DFT results

Within HSE06 on r2SCAN geometries, an O atom (bonded to 2 Ga and 2 Zn; 3.43 Å from the defect) at interstitial H (charge -1; as a hydroxyl; nearest metals Ga at 2.4 Å, Ga at 2.5 Å, Zn at 2.5 Å, Ga at 2.6 Å and In at 2.7 Å) in amorphous InGaZnO4 (cooled at 3 K/ps) (remark: such values missed their lab check; a learned potential made the glass; metals trap two of the electrons, and in HSE06 such forms are almost never as stable as charge +1; includes a lasting rearrangement of the glass; the sign means little, as η is near 1) is found to have a quadrupole coupling C_Q of ¹⁷O of 2.59 MHz.